Simulation summary

Task: estimate the r2SCAN+D4 result for Er2SbCl2 (P-3m1).
Answer: shear modulus 18 GPa and Young's modulus 44 GPa

Q: What does r2SCAN0 give for Ca7Mg24InO32 (Fmmm)?
A: The computed band gap is 1.58 eV.

Task: estimate the DFT (r2SCAN) result for SmZrF7 (P21).
Answer: bulk modulus 51 GPa

Task: estimate the r2SCAN+rVV10 result for α-Li2O.
Answer: density 2.08 g/cm³, energy above competing phases -737 meV/atom and cohesive energy 4.03 eV/atom
Measurements on it find a density of 2013 kg/m³ (298 K) and a cohesive energy of 4.01 eV per atom (heats of formation).